Computed values

Within r2SCAN+D3(BJ), Bi2Ge3O9 (P63/m) (-2.4% biaxial strain in the (11-20) plane) is found to have a calculated E_g^dir of 3.604 eV.